First-principles data

Q: What does HISS give for the (100) Pd3Se surface in Cmcm (11.5 Å slab)?
A: The density of states within about 0.2 eV of the Fermi energy is 0.324 states/eV per atom.

Q: What does HISS give for the (100) GdFe2B2 surface in I4/mmm (5.4 Å slab)?
A: The density of states within about 0.2 eV of the Fermi energy is 0.244 states/eV per atom, the spin polarization around the Fermi energy is 38.43 % and the maximum atom-resolved spin moment is 6.969 μ_B.

Q: What does optB88-vdW give for the (11-20) MgScIr2Ga2 surface in P-3m1 (8.7 Å slab) (remark: doubtful)?
A: The density of states within about 0.2 eV of the Fermi energy is 0.452 states/eV per atom.

Task: estimate the PBEsol result for a film, in (11-20) orientation, of TiCoAl2 (~8 Å thick, indexed on the ordered crystal's axes, outermost Al replaced by Ga).
Answer: density of states within about 0.2 eV of the Fermi energy 1.027 states/eV per atom, spin polarization around the Fermi energy -15.86 % and maximum atom-resolved spin moment 1.089 μ_B

Q: What does r2SCAN give for Ca2LaZn3 in P4/mmm?
A: The density of states within about 0.2 eV of the Fermi energy is 0.757 states/eV per atom.

Task: estimate the r2SCAN result for the (010) Ti4In surface in Immm (7.8 Å slab).
Answer: density of states within about 0.2 eV of the Fermi energy 1.683 states/eV per atom

Task: estimate the WC result for the (001) surface of RhPt2 in I41/amd (5.8 Å film).
Answer: density of states within about 0.2 eV of the Fermi energy 1.976 states/eV per atom

Q: What does r2SCAN give for YScAgCu in F-43m?
A: The density of states within about 0.2 eV of the Fermi energy is 0.645 states/eV per atom.

Task: estimate the HSEsol+SOC result for a film, in (001) orientation, of HfNb6Mo2 (~9 Å thick, indexed on the ordered crystal's axes, outermost Nb replaced by Ta).
Answer: density of states within about 0.2 eV of the Fermi energy 0.698 states/eV per atom

Task: estimate the BLYP result for SrY4Rh5 in P4/mmm (remark: doubtful).
Answer: density of states within about 0.2 eV of the Fermi energy 0.536 states/eV per atom

Q: What does PBEsol give for the (0001) surface plane of cobalt titanate (CoTiO3) in R-3 (4.6 Å slab)?
A: The density of states within about 0.2 eV of the Fermi energy is 0.445 states/eV per atom, the spin polarization around the Fermi energy is -100 % and the maximum atom-resolved spin moment is 2.401 μ_B.

Q: What does SCAN+rVV10 give for the (110) Ti3Al7 surface in C2/m (3.7 Å slab)?
A: The density of states within about 0.2 eV of the Fermi energy is 0.677 states/eV per atom.